In2Au2Sn (space group P21/m) by HISS+SOC => electronic density of states near the Fermi level (within about 0.2 eV) 0.267 states/eV per atom
Zr5RuFe4 (space group P4/mmm), (101) surface, 9.3 Å film by HSE06 => total magnetic moment per atom 0.51 μB/atom
K2Sb2STe2Se (space group P1) by revM06 => calculated band gap E_g 2.97 eV
Hf2ZrTiSe8 (space group P3m1), neutral Se vacancy (site 4 of 8), 36-atom cell by optB88-vdW => calculated HOMO-LUMO energy gap ΔE_HL 0.000 eV
Hf5Zr2N2 (space group C2/m), (010) surface, 8.8 Å film by r²SCAN+SOC => WF 3.46 eV
Y3Si4 (space group Cmcm) by MS1 => electronic density of states near the Fermi level (within about 0.4 eV) 0.338 states/eV per atom
D03 Fe3Ga, zirconium at the iron position (Zr(Fe)) (next to 8 Fe), substituted fraction x = 1/24 by PBEsol+DMFT => largest persistent d-electron local moment in the paramagnet 2.379 μ_B, max. d-shell μ_inst 2.651 μ_B
Ba2SrSn2Sb4 (space group C2/m), (010) slab, d_slab = 10.7 Å by HSE06 => calculated band gap E_g 0.32 eV
Ca2Pt3CuAl4 (space group P-4m2), neutral Ca-on-Pt antisite (4-fold site), 30-atom cell by MS-PBEl => electronic density of states near the Fermi level (within about 0.4 eV) 0.476 states/eV per atom
La2OS2 (space group Cmc21), (010) slab, d_slab = 15.3 Å by HSE06 => E_vac − E_VBM 5.27 eV
Sc3SnN2 (space group P63/mmc), carbon at the nitrogen position (C(N)), substituted fraction x = 1/12 by HSEsol => electronic density of states near the Fermi level (within about 0.4 eV) 0.203 states/eV per atom
Sr2ZnGeN (space group P21/m) by PET-OMat-S (machine-learned potential) => lowest zone-centre optic mode frequency (negative when imaginary) 54.05 cm-1
CdZnO2 (space group Cmc21), (110) slab, d_slab = 9.1 Å by HSE06 (remark: doubtful: the cells may differ in a second way, such as a distortion that only some of them made, so their differences needn't come from the stated change) => E_vac − E_CBM 4.54 eV
Ti2WMoS8 (space group Pmm2), neutral sulfur-site vacancy (V(S)) (next to 2 Ti and 1 W), 24-site supercell, all Δμ = 0 relative to the elemental phases by PET-MAD-S 1.6 (machine-learned potential) (remark: doubtful: it includes the strain energy of another functional's geometry) => defect formation enthalpy ΔH_f 2.30 eV
KLi2Sb (space group Pmmn) by MACE-MPA-0 (machine-learned potential) => θ_D^el 228.0 K
FrCuO (space group Cmcm) by MS0 => harmonic average of the effective mass of holes over crystal directions 0.840 m0
Ti2RuRh (space group Fm-3m), neutral hydrogen interstitial defect (H(i)), 32-site supercell, all Δμ = 0 relative to the elemental phases by PBEsol => defect formation enthalpy ΔH_f 0.11 eV
Ru5Pt (space group P-62m), neutral Ru vacancy (next to 3 Pt and 9 Ru), 36-atom cell, Ru-rich by HSE06 (remark: doubtful: it includes the strain energy of another functional's geometry) => defect formation enthalpy ΔH_f 2.70 eV
SrHN (space group I4mm), (110) slab, d_slab = 10.6 Å by HSE06 => calculated minimum direct band gap 1.879 eV
BaSr2Fe2SnO9 (space group P-3m1) by rMS-RPBEl => calculated band gap E_g 0.00 eV
CuBiIn4Se8 (space group R3m) by r2SCAN => lattice constant a 8.071 angstrom, c-axis length 19.69 angstrom
BaRuCoO5 (space group C2/c), (110) surface, 10.4 Å film by HSE06 (remark: doubtful: this k-mesh is coarse for a metal) => E_vac − E_CBM 3.51 eV
ScAu4 (space group I4/m), (001) surface, 4.0 Å film by HSE06 => WF 4.41 eV
germanium diselenide (space group Fdd2) by DD-RSH-CAM => calculated width of the largest electronic gap close to E_F 2.997 eV, calculated HOMO-LUMO energy gap ΔE_HL 2.997 eV; vs expt.: GeSe2 (amorphous): optical gap = 2.18 eV (298 K, Tauc gap)